HfZrO4 in Cmmm, interstitial Mn | DD-RSH-CAM (remark: a lower state may be missing; less sure for a partly filled d or f shell; this method missed its lab check) | (0/+) donor level above the valence band: 5.76 eV | (0/+) donor level below the conduction band: 0.77 eV | (-/0) acceptor level above the valence band: 6.16 eV | (-/0) acceptor level below the conduction band: 0.36 eV
quartz (SiO2) in No. 154, V_O-F_O complex, M_tot = 1 μ_B at q = 0, M_tot = 0 μ_B at q = -1, metastable state at q = 0 | DD-r²SCAN (remark: it has rearranged away from the named sites) | (-/0) acceptor level above the valence band: 6.27 eV | (-/0) acceptor level below the conduction band: 4.31 eV
CdTe, Pd_i center | HSE (remark: a lower state may be missing; spin-orbit coupling matters here, and is left out; less sure for a partly filled d or f shell; this method missed its lab check) | (0/+) donor level above the valence band: 0.24 eV | (0/+) donor level below the conduction band: 1.34 eV
Zn-on-B substitutional defect paired with a neighbouring H adatom in unsupported monolayer h-BN | HSE (remark: such values missed their lab check) | (0/+) donor level above the valence band: -0.47 eV | ε(+1/0) vs. vacuum: -7.04 eV | (-/0) acceptor level above the valence band: 4.23 eV | ε(0/-1) vs. vacuum: -2.34 eV | (2-/-) double acceptor level above the valence band: 6.18 eV | ε(-1/-2) vs. vacuum: -0.39 eV
diamond (C), N_C center, total magnetization (μB): 1 for q = 0, 0 for q = -1 | HSE | (-/0) acceptor level above the valence band: 4.59 eV | (-/0) acceptor level below the conduction band: 0.70 eV
V atom occupying the Sn lattice site in an unsupported 1T-SnS2 monolayer | r²SCAN+rVV10 + spin-orbit coupling (remark: such values missed their lab check) | (-/0) acceptor level above the valence band: 1.09 eV | (-/0) acceptor level below the conduction band: 0.86 eV | ε(0/-1) vs. vacuum: -6.02 eV | (2-/-) double acceptor level above the valence band: 2.61 eV | (2-/-) double acceptor level below the conduction band: -0.65 eV | ε(-1/-2) vs. vacuum: -4.50 eV
GaP, Ta_Ga center, ground-state configuration in each charge state | r²SCAN (remark: not checked against measurements) | (0/+) donor level above the valence band: 0.54 eV | d(ET − EV)/dp, +1/0 level: -9 meV/GPa | linear pressure coefficient of E_CBM − ε(+1/0): -10 meV/GPa
an extra Y atom in fluorosilicate glass (SiOF) with 7% F, mean over cells' lowest sites | PBEsol on r²SCAN geometries (remark: not checked against measurements; the glass is a bond-switching model; charge or spin leaves the guest in some cells) | (0/+) donor level above the valence band: 4.76 eV
monoclinic HfO2 in No. 14, Ta_Hf-N_O complex, O site surrounded by 3 Hf atoms averaging 2.08 Å away, m_tot(q = +3) = 1 μB, m_tot(q = +2) = 0 μB, q = +2 not in its ground-state configuration | HSE (remark: one charge is never the lowest (negative U); the pair isn't bound at some charges) | (2+/3+) triple donor level above the valence band: 1.78 eV | (2+/3+) triple donor level below the conduction band: 3.94 eV
4H-SiC, H_i-Cl_C complex, quasi-cubic (k) C site, total magnetic moment 1 μB for q = +1 and 0 μB for q = 0, metastable configuration for q = 0 | DD-r²SCAN (remark: depends on the cell's size) | (0/+) donor level above the valence band: 2.89 eV | (0/+) donor level below the conduction band: 0.61 eV
GaN, F_N-Be_Ga complex, total magnetization (μB): 1 for q = 0, 0 for q = -1 | HISS (remark: one charge is never the lowest (negative U); this method missed its lab check) | (-/0) acceptor level above the valence band: 3.14 eV | (-/0) acceptor level below the conduction band: 0.92 eV
alpha-Al2O3, As_Al center, M_tot = 1 μ_B at q = -3, M_tot = 0 μ_B at q = -4, metastable state at q = -4 | HISS (remark: one charge is never the lowest (negative U); an unsure charge correction; this method missed its lab check) | (4-/3-) transition level above the valence band: 8.06 eV | (4-/3-) transition level below the conduction band: 1.39 eV
Mo-substitutional Bi in freestanding ML 2H-MoSe2 | r²SCAN+rVV10 + spin-orbit coupling (remark: such values missed their lab check) | (0/+) donor level above the valence band: -0.01 eV | (0/+) donor level below the conduction band: 1.47 eV | ε(+1/0) vs. vacuum: -5.49 eV | (-/0) acceptor level above the valence band: 0.77 eV | (-/0) acceptor level below the conduction band: 0.69 eV | ε(0/-1) vs. vacuum: -4.71 eV
an extra Ir atom in amorphous GeSe2, mean over cells' lowest sites | PBEsol on r²SCAN geometries (remark: not checked against measurements; a learned potential made the glass; the guest binds to a flaw of the glass in some cells; inside a band) | (+/2+) double donor level above the valence band: -0.38 eV